DFT results

According to HSE06, the (100) O₄SiZn₂ surface (I4̄2m) (11.8 Å thick film) (remark: doubtful: it includes the strain energy of another functional's geometry) has a surface formation energy of 0.9 J m⁻².
According to PBEsol, the (101̄0) Al₃Cu₂PtZr₃ surface (P6̄2m) (17.0 Å thick film) has a surface formation energy of 2.3 J m⁻².
According to PET-OMat-S (machine-learned potential), the (11-20) surface of YTlGeBr6 (P312) (7.2 Å film) has a surface formation energy of 0.1 J m⁻².
According to r²SCAN, the (010) Sc₂Te₃ surface (C2/c) (12.2 Å thick film) has a surface formation energy of 0.3 J m⁻².
According to HSE06, the (110) PdPt₂ surface (I4/mmm) (3.9 Å thick film) (remark: doubtful: it includes the strain energy of another functional's geometry) has a surface formation energy of 1.9 J m⁻².
At the PBEsol level, the (100) Ge₃NbSiTi surface (C2) (8.6 Å thick film) shows a surface formation energy of 1.7 J m⁻².
At the HISS level, the (100) surface of Fe4Co3Pd (I4/mmm) (5.8 Å film) (remark: doubtful: it includes the strain energy of another functional's geometry) shows a surface formation energy of 1.9 J m⁻².
According to PBEsol, the (010) PbS₂Sn surface (C2/m) (12.3 Å thick film) (remark: doubtful: the cells may differ in a second way, such as a distortion that only some of them made, so their differences needn't come from the stated change) has a surface formation energy of 0.3 J m⁻².
At the PET-OMat-S (machine-learned potential) level, the (100) Co₄Ir₂Pt surface (Imm2) (3.9 Å thick film) shows a surface formation energy of 2.4 J m⁻².
According to LDA, the (001) CrNi₂ surface (I4/mmm) (21.3 Å thick film) has a surface formation energy of 3.0 J m⁻².
According to PBEsol, the (11-20) surface of FeCo3Ni2 (P3m1) (4.9 Å film) has a surface formation energy of 2.8 J m⁻².
At the PBEsol level, the (110) C₄NbTa₂Ti surface (P4/mmm) (11.0 Å thick film) shows a surface formation energy of 1.8 J m⁻².
At the PBEsol level, the (101̄0) Ga₃RhSc₂ surface (P6₃/mmc) (4.5 Å thick film) shows a surface formation energy of 1.4 J m⁻².
According to optB88-vdW, the (110) C₅Hf₂NbTa₂ surface (I4/mmm) (9.0 Å thick film) (remark: doubtful: it includes the strain energy of another functional's geometry) has a surface formation energy of 1.8 J m⁻².
According to r²SCAN, the (001) Cr₄S₈Sn surface (F4̄3m) (5.0 Å thick film) has a surface formation energy of 0.4 J m⁻².
At the PBEsol level, the (11-20) surface of BaVF6 (R-3) (7.4 Å film) shows a surface formation energy of 0.2 J m⁻².
At the PET-OMat-S (machine-learned potential) level, the (110) surface of Sr2MgZn (P4/mmm) (5.5 Å film) shows a surface formation energy of 0.4 J m⁻².
According to r2SCAN+SOC, the (112̄0) LaSSeTl surface (R3m) (6.4 Å thick film) (remark: doubtful: it includes the strain energy of another functional's geometry) has a surface formation energy of 0.7 J m⁻².
According to PET-OMat-S+D3(BJ) (machine-learned potential), the (10-10) surface of ZrMoN2 (P31m) (6.0 Å film) has a surface formation energy of 3.1 J m⁻².
According to HSE06, the (001) AuBaMg₂ surface (Cmcm) (4.2 Å thick film) (remark: doubtful: it includes the strain energy of another functional's geometry) has a surface formation energy of 0.7 J m⁻².
According to HSE06, the (110) Au₃Ni surface (P4/mmm) (8.2 Å thick film) (remark: doubtful: it includes the strain energy of another functional's geometry) has a surface formation energy of 1.2 J m⁻².
At the PET-MAD-S 1.6 (machine-learned potential) level, the (100) surface of FrNa2P (Pmmn) (7.4 Å film) shows a surface formation energy of 0.4 J m⁻².
According to HSE06, the (10-10) surface of Ta2C (P-31m) (17.1 Å film) (remark: doubtful: it includes the strain energy of another functional's geometry) has a surface formation energy of 3.6 J m⁻².
According to r²SCAN, the (101) Nb₂Si₂Ta surface (P4/mbm) (12.3 Å thick film) has a surface formation energy of 2.6 J m⁻².
At the MACE-MPA-0 (machine-learned potential) level, the (101) CuHf₄P surface (P4/mcc) (4.0 Å thick film) shows a surface formation energy of 1.7 J m⁻².
According to r²SCAN, the (112̄0) O₃SiZn ilmenite surface (7.1 Å thick film) has a surface formation energy of 1.3 J m⁻².
According to PET-OMat-S (machine-learned potential), the (110) Co₂Fe surface (C2/m) (6.8 Å thick film) has a surface formation energy of 2.5 J m⁻².
At the N12 level, the (110) surface of Fe4CoSi (P4/mmm) (7.9 Å film) (remark: doubtful: it includes the strain energy of another functional's geometry) shows a surface formation energy of 2.4 J m⁻².
According to PBEsol, the (100) Ba₂Bi₂Sn surface (Cmc2₁) (9.4 Å thick film) has a surface formation energy of 0.5 J m⁻².
At the LDA level, the (100) BiGa₂Sn₂ surface (P4/mbm) (4.3 Å thick film) (remark: doubtful: it includes the strain energy of another functional's geometry) shows a surface formation energy of 0.5 J m⁻².
At the PET-OMat-S (machine-learned potential) level, the (001) CuMn₄S₈ surface (F4̄3m) (4.6 Å thick film) (remark: not the ground state) shows a surface formation energy of 0.4 J m⁻².
At the PBEsol level, the (110) SV surface (Pnma) (8.3 Å thick film) (remark: doubtful: the cells may differ in a second way, such as a distortion that only some of them made, so their differences needn't come from the stated change) shows a surface formation energy of 1.6 J m⁻².